Simulation summary

LAK on r2SCAN geometries predicts that an O atom (bonded to 1 In, 1 Ga and 2 Zn; 2.91 Å from the defect) at an O vacancy holding one H (charge +1; as H on metal; the missing O was bonded to 1 Ga and 2 Zn; nearest metals Ga at 1.7 Å, Zn at 1.8 Å, Zn at 2.4 Å, Zn at 3.3 Å and Zn at 3.4 Å) in low-density a-InGaZnO₄ (ρ = 5.53 g/cm³) (remark: such values missed their lab check; a learned potential made the glass) has a ¹⁷O quadrupole coupling C_Q (eQV_zz/h) of 2.48 MHz.